Calculated properties

r²SCAN+rVV10 predicts that I4 Mg1 Rb1 Tl1 (P21/m, #11) has a heat of formation of -1.20 eV/atom. DFT-r2SCAN predicts that Ca4 Ga3 Si1 (Pmm2, #25) has a heat of formation of -0.56 eV/atom.